Calculations on substrate-free 1L-GaSe with one adsorbed N atom with rev-vdW-DF2 (remark: the same atoms are lower as another defect; such values missed their lab check) yield a transition level above valence band (+1/0) of -0.20 eV, a transition level below conduction band (+1/0) of 2.06 eV, a transition level relative to the vacuum level (+1/0) of -6.22 eV, a transition level above valence band (0/-1) of 1.37 eV, a transition level below conduction band (0/-1) of 0.50 eV and a transition level relative to the vacuum level (0/-1) of -4.65 eV.

With PBEsol on HSE06 geometries, we obtain for Re(Al) in aluminum nitride (AlN) (charge +2, spin 1, about C3v symmetry, nucleus: Al with 4 N at 1.85 to 1.97 Å, 3.05 Å from the atom with the most spin, mean of 3 alike) a quadrupole coupling eQVzz/h of ²⁷Al of 10.1 MHz and a net spin on the atom (in its Voronoi cell) of 0.014 electrons.

With collision-limit rate theory on ωB97M-V//ωB97X-D3(BJ), we obtain for the gas-phase ligand-exchange reaction Sn(C2H5)Cl + Zn(C2H5)2 → Sn(C2H5)2 + Zn(C2H5)Cl (remark: not checked against measurements; no saddle was found, and the real rate may be far lower) a log10 of an upper bound on the reaction probability per collision (100 °C, high-pressure limit) of -0.6, a log10 of an upper bound on the reaction probability per collision (200 °C, high-pressure limit) of -0.7, a log10 of an upper bound on the reaction probability per collision (300 °C, high-pressure limit) of -0.7 and a log10 of an upper bound on the reaction probability per collision (400 °C, high-pressure limit) of -0.7.

Calculations on a Si vacancy near the interface of HfO2/SiO2 on Si(110) (0.6 Å into the Si from interface 4, the lower (110) face of Si against SiO2, at a site bonded to 1 O + 3 Si) with DFT-HSE06 (remark: one site in one model; this method missed its lab check) yield an isotropic Si-29 hyperfine coupling of the atom with the most spin (charge state -1) of -546.2 MHz.

With DFT-r2SCAN, we obtain for Os diffusing by the vacancy mechanism in Re in No. 194 (substitutional on the Re site, paired with V_Re) (remark: this method missed its lab check on differences between solutes) an activation energy of diffusion with equilibrium vacancies of 5.48 eV and an activation energy of diffusion at a fixed vacancy concentration of 2.23 eV.

With PBE0-D3(BJ)//ωB97X-D3(BJ), we obtain for the reactant complex of the gas-phase ligand exchange Si(OCH3)4 + Zn(C2H5)2 → Si(CH2CH3)(OCH3)3 + Zn(C2H5)(CH3O) (singlet) (remark: not checked against measurements) an enthalpy at 298 K relative to the separated reactants of -30.7 kJ/mol.

Calculations on the vapor-phase conversion of IrCl3 and SiCl3 into IrCl2 and SiCl4 by an abstraction mechanism with CCSD(T)//ωB97X-D3(BJ) (remark: the same calculation in ωB97M-V missed its lab check on transition metals' reaction enthalpies; strong spin-orbit coupling is left out) yield a reaction enthalpy at 298 K of -214.4 kJ/mol.

With DFT-r2SCAN, we obtain for interstitial Mo in densified vitreous SiO2 (q = +3, midgap Fermi level, mean over the most stable site in each supercell) (remark: not checked against measurements; the glass is a bond-switching model) a solution energy (against bulk Mo) of 6.54 eV and a solution energy (against a free Mo atom) of 0.92 eV.

Calculations on Se(Zn) in zinc selenide (ZnSe) (μ_tot(q = +2) = 0 μB, μ_tot(q = +1) = 1 μB) with HSE06 + one-dimensional multiphonon theory (remark: the carrier changes its orbital on the way; such values missed their lab check badly, and real capture can be far faster) yield a direct multiphonon capture cross-section at 300 K (hole capture at charge +1) of 2.9e-19 cm², a direct multiphonon capture cross-section at 150 K (hole capture at charge +1) of 2.7e-21 cm², a direct multiphonon capture cross-section at 450 K (hole capture at charge +1) of 1.5e-18 cm², a direct multiphonon capture coefficient at 300 K (hole capture at charge +1) of 3.5e-12 cm³/s and an activation energy of the capture cross-section near 300 K (hole capture at charge +1) of 0.13 eV.

With HSE06-D3(BJ)//r2SCAN+rVV10 with a CCSD(T) cluster correction, we obtain for the reaction N-SiH2(NHtBu)* + NH2 → N-SiH(NHtBu)* + NH3 (hydrogen abstraction by a radical; following N-H* + SiH2(NHtBu)2 → N-SiH2(NHtBu)* + tBuNH2; the grafted Si is bonded to one NH of the surface) on (0001) face of β-Si3N4 bearing 6.0 NH2 and 6.0 NH per 100 Å² (simulation box cross-sectional area: 1.50 nm2) (remark: not checked against measurements) an activation barrier (from the adsorbed state) of 0.25 eV, a transition-state energy (relative to the separated reactants) of 0.03 eV, a reverse barrier (from the adsorbed products) of 1.01 eV and an overall barrier (largest rise from any state to a later one, desorption included) of 0.27 eV.

Calculations on an N atom (in NH2; bonded to 2 H, and to C of the surface; accepting an H bond from O, donating an H bond to O) of reacted NH3 (split into CH5N (with CH3 from the slab, with no bond to the surface) and H (on O)) on (101) face of alpha-cristobalite (SiO2) bearing 4.9 OCH3 groups per square nanometer (adsorbate coverage of 0.61 per nm²) with HSE06 ΔSCF on r2SCAN+rVV10 geometries (remark: its lab check passed, but had no case like this; other products may be lower) yield a core-level N 1s binding energy (from the vacuum level of the adsorbate-free surface, calibrated to one measured line) of 404.42 eV.

Calculations on a nearest-neighbor O(P)–H(i) pair in indium phosphide (InP) (charge +1, spin 1/2, about C3v symmetry, nucleus: P with 4 In at 2.54 to 2.56 Å, 3.98 Å from the atom with the most spin, mean of 3 alike) with DFT-HSE06 (remark: this charge is never the stable one; the isotropic part lacks core polarization) yield a principal ³¹P hyperfine value (smallest in size) of 43.8 MHz, a principal ³¹P hyperfine value (middle in size) of 46.3 MHz and a principal ³¹P hyperfine value (largest in size) of 98.2 MHz.